InLiO (space group P4/mmm), Cd substituting for In, under -1.5% of biaxial strain in the (001) plane (on the ordered crystal's own axes), 1 in 8 by rev-vdW-DF2 (remark: doubtful: it includes the strain energy of another functional's geometry) -> substitutional energy 0.35 eV
ScOs2 (space group P63/mmc), Ti substituting for Sc, 1 in 12 by r2SCAN+SOC (remark: doubtful: it includes the strain energy of another functional's geometry) -> substitutional energy 0.71 eV
Cd2ZrO4 (space group I41/amd), Cl substituting for O, 1 in 16 by DFT (PBE) -> substitutional energy 2.18 eV
β-magnesium chloride, Ag-on-Mg substitution, site fraction 1/9 by DFT-LDA (remark: doubtful: it includes the strain energy of another functional's geometry) -> substitutional energy 5.11 eV